Calculated properties

tetragonal Zr8Ga2BC [P422] by LAK (remark: doubtful: it includes the strain energy of another functional's geometry) -> energy of mixing from Zr4GaB and Zr4GaC in the P4/mcc structure 4.773 meV/atom